formula	case	theory	remark	¹¹⁵In quadrupole coupling C_Q (eQV_zz/h) [MHz]
amorphous InGaZnO4 (cooled at 270 K/ps)	In atom (bonded to 6 O; to 5 O without the defect; 2.68 Å from the defect) at an O vacancy holding two H (charge +2; as one H on metal and a hydroxyl; the missing O was bonded to 3 Zn; nearest metals Zn at 1.8 Å, Zn at 2.2 Å, Zn at 2.5 Å, Zn at 3.2 Å and In at 3.7 Å)	LAK on r²SCAN geometries	such values missed their lab check, which had only other elements; a learned potential made the glass	209